DFT results

Mn6Ta3Ti3Ge2Si4 in P-62m, #189, double counting: fixed, bands: r2scan, kelvin: 600
functional: r2SCAN+DMFT at 600 K with a fixed double counting, paramagnetic
paramagnetic DMFT band gap: 0.0 eV
maximum persistent local magnetic moment along one axis in the paramagnetic state (DMFT): 0.78 μ_B
largest DMFT instantaneous local moment m_inst along the spin quantisation axis: 2.12 μ_B

LiSr2FeN2 in P42/mnm
functional: HSE06 hybrid DFT
average altermagnetic spin splitting (HSE06): 0.068 eV